Calculated properties

β-Si3N4(0001) with 6.0 NH2 and 6.0 NH per nm², band of the symmetric N-H stretch of weakly hydrogen-bonded NH2 bonded to Hf and Si (the higher in wavenumber of 2 such; one mode per cell) at the reacting site after the step N-HfCl2(NH2)* + NH3 → N-HfCl(NH2)2* + HCl (earlier: HfCl4 binds at N-H and loses Cl as HCl, then NH3 replaces the grafted group's Cl with NH2, releasing HCl), 1.5 nm² cell
functional: GGA-PBEsol
remark: not checked against measurements; the product may have lower forms; rough, from few k-points
total in-plane IR intensity per cell (both components added): 51 km/mol

amorphous SiO₂ surface carrying 4.1 × 10¹⁴ OH/cm², band of the bend of OH bonded to Si (mixed with the Si-O stretch of OH bonded to Si; the higher in wavenumber of 2 such; one mode per cell) at the reacting site before the step O-H* + O-SiCl3* → (O)2SiCl2* + HCl (earlier: SiCl4 binds at O-H and loses Cl as HCl), slab model with a cell area of 1.5 nm²
functional: GGA-PBEsol
remark: not checked against measurements; one small patch, and a learned potential made the glass
IR intensity per cell from the dynamic dipole normal to the surface: 74 km/mol

Si(111), with one OH on each top Si atom, band of the rock of CH3 bonded to Si (the highest in wavenumber of 3 such; 3 modes per cell) at the reacting site after the step O-H* + SiMe3(NMe2) → O-SiMe3* + HNMe2, 1.2 nm² cell
functional: r2SCAN+rVV10
remark: not checked against measurements; an idealized termination; the product may have lower forms
IR intensity per cell from the dynamic dipole normal to the surface: 62 km/mol

amorphous InGaZnO₄ surface carrying 6.9 × 10¹⁴ OH/cm², band of the umbrella of CH3 bonded to Sn (3 modes per cell) at the reacting site before the step O-SnMe3* + H2O → O-SnMe2(OH)* + CH4 (earlier: SnMe4 binds at O-H and loses Me as CH4), slab model with a cell area of 1.2 nm²
functional: GGA-PBEsol
remark: not checked against measurements; one small patch, and a learned potential made the glass; rough, from few k-points
total in-plane IR intensity per cell (both components added): 14 km/mol

clean Ru(0001) surface, band of the antisymmetric deformation of CH3 bonded to C (the higher in wavenumber of 2 such; 3 modes per cell) at the reacting site after the step AlMe2(OiPr) → AlMe(OiPr)* + Me*, slab model with a cell area of 1.0 nm²
functional: GGA-PBEsol
remark: not checked against measurements; the product may have lower forms
IR intensity per cell from the dynamic dipole normal to the surface: 3.6 km/mol